[hybrid DFT (HSE06)] β-carborundum, substitutional Pt impurity at the Si site, 3C polytype, charge -1, spin 3/2, about Td symmetry, nucleus: C with 4 Si at 1.88 to 1.89 Å, 3.62 Å from the atom with the most spin, mean of 12 alike: isotropic ¹³C hyperfine coupling constant = 0.80 MHz, b(¹³C) (where A∥ = a + 2b) = 0.19 MHz, local spin population from Voronoi analysis = 0.007 electrons, p-orbital spin population in the atom's PAW sphere = 0.002 electrons
[DD-PBE0 on HSE06 geometries] carbon (C) (Fd-3m), Pd on a lattice site, charge -1, spin 3/2, about Td symmetry, nucleus: C with 4 C at 1.49 to 1.56 Å, 2.58 Å from the atom with the most spin, mean of 12 alike: isotropic ¹³C hyperfine coupling constant = -2.91 MHz, b(¹³C) (where A∥ = a + 2b) = 0.52 MHz, local spin population from Voronoi analysis = 0.011 electrons